Simulation summary

Q: What does r2SCAN+rVV10 give for AgTa2S4 (P-3m1)?
A: The width of hyperbolic range is 0.58 eV and the mean interband ε2 from 800 to 2500 nm is 0.92.

Q: What does DFT (r2SCAN) give for Zr5Al (Cm)?
A: The width of hyperbolic range is 0.00 eV and the mean interband ε2 from 800 to 2500 nm is 55.